{"formula": "mercury indium selenide (Hg3In2Se6)", "sg": "C2", "xc": "HSE06 hybrid DFT", "formation energy [eV/atom]": -0.48}
{"formula": "zirconium indium nitride (Zr3InN)", "sg": "Cmcm", "xc": "r2SCAN+rVV10", "formation energy [eV/atom]": -1.10}
{"formula": "Pt3Sn2OsTe6", "sg": "P-3m1", "xc": "r2SCAN+rVV10", "formation energy [eV/atom]": -0.30}
{"formula": "strontium iron iridium oxide (SrFeIrO6)", "sg": "P312", "xc": "r2SCAN meta-GGA", "formation energy [eV/atom]": -1.58}
{"formula": "Sc3AsTe", "sg": "P2_1/m", "xc": "r2SCAN+rVV10", "formation energy [eV/atom]": -1.19}
{"formula": "NbBr2", "sg": "C2/m", "xc": "r2SCAN+rVV10", "formation energy [eV/atom]": -0.98}
{"formula": "vanadium molybdenum silicide (VMo12Si23)", "sg": "P1", "xc": "r2SCAN meta-GGA", "formation energy [eV/atom]": -0.41}
{"formula": "Ag8Cd4CoSn3Se12S4", "sg": "Cm", "xc": "r2SCAN+rVV10", "formation energy [eV/atom]": -0.34}
{"formula": "shandite-type Rh3Tl2S2", "xc": "r2SCAN+rVV10", "formation energy [eV/atom]": -0.41}
{"formula": "ordered Sc1.5In0.5N", "sg": "P6_3/mmc", "xc": "r2SCAN+rVV10", "formation energy [eV/atom]": -1.69}
{"formula": "Ta2Nb3C4", "sg": "C2/m", "xc": "r2SCAN meta-GGA", "formation energy [eV/atom]": -0.69}
{"formula": "Hf-Ag compound HfAg", "sg": "Cmcm", "xc": "r2SCAN meta-GGA", "formation energy [eV/atom]": 0.10}